{"compound": "Li3Ga4SbTe6", "space_group": "R3", "method": "r²SCAN", "incompressibility [GPa]": 34}
{"compound": "Li2Hf3N4", "space_group": "P63mc", "method": "r²SCAN", "incompressibility [GPa]": 180}
{"compound": "Mg3Pt6Ga2Sb", "space_group": "I4/mmm", "method": "r²SCAN", "incompressibility [GPa]": 87}
{"compound": "Ca6In2O", "space_group": "Fm-3m", "method": "r²SCAN", "incompressibility [GPa]": 37}
{"compound": "Mg2HfSn2Se8", "space_group": "P212121", "method": "r²SCAN+rVV10", "incompressibility [GPa]": 47}
{"compound": "LaMoO4", "space_group": "P21/c", "method": "r²SCAN+U", "incompressibility [GPa]": 124}
{"compound": "InGaN2", "space_group": "Pmc21", "method": "r²SCAN+rVV10", "incompressibility [GPa]": 169}
{"compound": "PbGaF7", "space_group": "Imma", "method": "r²SCAN", "incompressibility [GPa]": 28}
{"compound": "CsTb3Ni8As8", "space_group": "P4/mmm", "method": "r²SCAN", "incompressibility [GPa]": 78}
{"compound": "Ag2MgHfO4", "space_group": "P2/m", "method": "r²SCAN", "incompressibility [GPa]": 127}
{"compound": "Ba4AgMo5O20", "space_group": "P-1", "method": "r²SCAN+U", "incompressibility [GPa]": 47}
{"compound": "BaPtAs", "space_group": "P-6m2", "method": "r²SCAN", "incompressibility [GPa]": 75}
{"compound": "Cu2PoO4", "space_group": "I41/a", "method": "r²SCAN", "incompressibility [GPa]": 179}
{"compound": "Mg2Ir", "space_group": "I4/mmm", "method": "r²SCAN", "incompressibility [GPa]": 85}
{"compound": "TlPb15Te16", "space_group": "Im-3m", "method": "r²SCAN", "incompressibility [GPa]": 41}
{"compound": "La2TaN2S2", "space_group": "I4/mmm", "method": "r²SCAN", "incompressibility [GPa]": 128}